| formula | case | theory | remark | oxygen K-edge XAS onset (0.25 Mb cross-section threshold) [eV] | center of gravity of the O K-edge absorption from 528 to 548 eV [eV] | O K-edge NEXAFS peak position (1st of 4) [eV] | hν at the 2nd of 4 O K-edge absorption maxima [eV] | position of the 3rd of 4 oxygen K-edge X-ray absorption peaks [eV] | photon energy of the 4th of 4 absorption maxima at the oxygen K edge [eV] |
|---|---|---|---|---|---|---|---|---|---|
| amorphous InGaZnO₄ generated with a cooling rate of 3 K/ps | O atom (neighbours Ga at 1.83 Å (which has 4 O), Zn at 1.91 Å (5 O), In at 2.14 Å (5 O)), pristine structure from quench run 1, 1 eV line broadening, absolute energy scale set by the measured peak of ZnO | r2SCAN with half a core hole | such values missed their lab check; a learned potential made the glass | 532.25 | 538.91 | 534.5 | 538.3 | 542.4 | 546.4 |